{"formula": "bare TiN(100) substrate compared with an amorphous Si₃N₄ substrate exposing 4.3 NH₂ and 4.3 NH sites per nm²", "case": "initial uptake of tricarbonyl(2,3-dimethylbutadiene)ruthenium after the inhibitor acetic acid (100 Pa; a layer with a one-molecule gap in each cell wherever it stays), precursor pressure of 10 Pa", "xc": "transition-state theory on rev-vdW-DF2//r2SCAN+rVV10 (no better than guessing on published processes)", "remark": "this method missed its lab check on sticking probabilities; first steps on ideal surfaces, not a film's selectivity; one patch of a glass that a learned potential made; the limits are for a further step that takes 1 s or no time; the slab has a lower form; this approach missed its lab check on selectivity; uptake on Si3N4 is rough; uptake on TiN(100) may be too low", "lower bound on log₁₀(r_TiN(100)/r_Si₃N₄) at 150 °C": -4.0, "lower bound on log₁₀(r_TiN(100)/r_Si₃N₄) at 250 °C": -5.7, "lower bound on log₁₀(r_TiN(100)/r_Si₃N₄) at 350 °C": -6.5, "upper limit of log10 of the uptake rate on TiN(100) over that on Si₃N₄ at 150 °C": 8.9, "upper limit of log10 of the uptake rate on TiN(100) over that on Si₃N₄ at 250 °C": 7.3, "upper limit of log10 of the uptake rate on TiN(100) over that on Si₃N₄ at 350 °C": 6.4}